Computed values

| Formula | Space group | Method | Remark | Energy of mixing from SiO2 and GeO2 in the P41212 structure [meV/atom] |
|---|---|---|---|---|
| SiGeO4 | No. 20 | HSE06+D3(BJ) | doubtful: it includes the strain energy of another functional's geometry | 8.359 |
| SiGe3O8 | C2 | PBE+D3 | doubtful: it includes the strain energy of another functional's geometry | 4.683 |